DFT results

According to MACE-MPA-0 (machine-learned potential), rhombohedral CuAlSn₂O₆ (space group R3, No. 146) (remark: without LO-TO splitting) has a highest zone-center phonon frequency of 612 cm⁻¹.
According to DFT (r2SCAN), orthorhombic MgCdSeTe (space group Pmm2, No. 25) (using the MgZnSeTe cell parameters) (remark: without LO-TO splitting) has a highest zone-center phonon frequency of 327 cm⁻¹.
At the MACE-MPA-0 (machine-learned potential) level, cubic Co₄Mn₃Al (space group Im3̄m, No. 229) (remark: without LO-TO splitting) shows a highest zone-center phonon frequency of 365 cm⁻¹.
According to MACE-MPA-0 (machine-learned potential), cubic Pb₂TiSnO₆ (space group Fm3̄m, No. 225) (remark: without LO-TO splitting) has a highest zone-center phonon frequency of 746 cm⁻¹.
According to PET-MAD-S 1.6 (machine-learned potential), monoclinic Pb₃CGe₂ (space group Cm, No. 8) (remark: without LO-TO splitting) has a highest zone-center phonon frequency of 447 cm⁻¹.
At the EAM (force field) level, tetragonal PtAl₂ (space group I4/mmm, No. 139) (-2% (001) biaxial strain) (remark: without LO-TO splitting) shows a highest zone-center phonon frequency of 282 cm⁻¹.
At the DFT (PBE) level, orthorhombic MgCdZnO₃ (space group Imm2, No. 44) (ε_[100] = -3%, uniaxial) (remark: without LO-TO splitting) shows a highest zone-center phonon frequency of 548 cm⁻¹.
At the DFT (PBEsol) level, tetragonal CoNiSi₄ (space group P4/mmm, No. 123) (under 3 GPa pressure) (remark: without LO-TO splitting) shows a highest zone-center phonon frequency of 444 cm⁻¹.